Ho3Mg3CuAu2 [P-62m, No. 189]; r²SCAN; density 8.71 g/cm³; energy above competing phases -11 meV/atom; states at Fermi level 0.65 per eV per atom